Ru4Al3B2 (P4/mmm), C_i^{0} center, 36-atom cell, from the pure elements; r²SCAN; defect formation enthalpy ΔHf: 2.76 eV
Ti6Co5Cu (Immm), (001) surface, 6.3 Å film; PBEsol; work function: 4.18 eV
Mn3Pt (Pm-3m); PBEsol; magnetic moment: 0.40 μ_B/atom
fluorite calcium difluoride, (311) surface, 21.2 Å film; HISS; theoretical energy band gap: 8.57 eV [expt.: bulk CaF2 (Fm-3m): band gap 12.0 eV (298 K)]